Calculated properties

HSE06 gives N(C)⁰ in Hf₃C₂N (space group #164) (54-atom supercell) a density of states within about 0.4 eV of the Fermi energy of 0.133 states/eV per atom.
HSE12 gives Ni(Cu)⁰ in Ni₅CuGe₂ (space group #55) (32-atom supercell) a density of states within about 0.4 eV of the Fermi energy of 0.241 states/eV per atom.